Computed values

* Tb5O4(SeO3)2Cl3 (C2/m), Cl migration by the interstitial mechanism, charge: -1, path: the easiest: HSE06 on a learned potential's paths Em 0.70 eV
* zircon-type hafnium silicate (I41/amd), Mn_i migration, charge state 0, unpaired electrons: 3: HSE06 migration energy along [0 0 1] 0.06 eV
* tetragonal ZrSnO4 (I-4m2), O_i migration, path: the easiest: HSE06 on a learned potential's paths Em 1.46 eV
* bixbyite yttrium oxide, yttrium vacancy diffusion, charge state -3: HSE06 (remark: not checked against measurements) migration energy for a single jump over the second-shortest distance (3.53 Å) 2.83 eV
* Rh (Fm-3m), N migration by the interstitial mechanism, fcc: r2SCAN migration energy (Em) for three-dimensional transport 1.26 eV
* hexagonal lanthanum oxide, magnesium–vacancy pair moving on the lanthanum sublattice, charge state -4: HSE06 (remark: The guest and the vacancy have formal charges of one sign, so they may repel, and be kept together only by the definition; In earlier runs, with structures that HSE06 relaxed itself, its barrier was 1.38 eV, so r2SCAN's may not suit this or the later methods; this method missed its lab check) migration barrier in the (0 0 1) plane 1.50 eV
* ZnO, Sn migration by the interstitial mechanism, wurtzite, charge +2: r2SCAN (remark: this method missed its lab check) migration barrier in the (0 0 1) plane 1.01 eV
* ZnSe (zinc selenide), Au_i migration, charge state +1: RPA+ on HSE06's orbitals (remark: this method missed its lab check) migration energy barrier for 3D percolation 0.30 eV